{"formula": "Cu2CdGeSSe3", "sg": "Cm", "xc": "HSE06", "lattice parameter along the a axis [Å]": 8.075, "cell parameter along the b axis [Å]": 8.110, "unit-cell edge length c [Å]": 6.792, "mass density [g cm⁻³]": 5.359, "mean nearest-neighbour (NN) spacing [Å]": 2.355, "average distance from Cd to its 4 nearest neighbors [Å]": 2.641}
{"formula": "orthorhombic Y4Au3Zn intermetallic", "sg": "Pmm2", "case": "neutral Y-on-Au antisite defect (Y_Au) (site 2 of 3), 32-atom cell", "xc": "PBEsol", "near-Fermi-level density of states (DOS, window half-width ≈ 0.4 eV) [states/eV per atom]": 0.893}
{"formula": "tetragonal Cs4RuO4 (cesium ruthenium oxide)", "sg": "I4/m", "case": "(001) face, 11.8 Å film", "xc": "r²SCAN", "remark": "not the ground state", "conduction band minimum below the vacuum level [eV]": 1.45}
{"formula": "RbKAg2Te2", "sg": "P-3m1", "case": "(11-20) surface, 11.8 Å film", "xc": "HSE06", "surface energy γ [J/m²]": 0.30}
{"formula": "ZrSnS2Se2", "sg": "C2/m", "case": "Pt substituting for Sn, 1 in 6", "xc": "r²SCAN+D3(BJ)-ATM", "substitutional energy [eV]": 0.16}
{"formula": "monoclinic Ag2Zn2TeO6(010) surface", "sg": "C2/m", "case": "9.2 Å film", "xc": "HSE06", "calculated VBM–CBM gap [eV]": 2.39}
{"formula": "NbW7", "sg": "P4/mmm", "xc": "HSE06", "near-Fermi-level density of states (DOS, window half-width ≈ 0.4 eV) [states/eV per atom]": 0.303}
{"formula": "TiS", "sg": "P-6m2", "case": "Cl substituting for S, 1 in 27", "xc": "HSE06", "remark": "doubtful: it includes the strain energy of another functional's geometry", "substitutional energy [eV]": 1.65}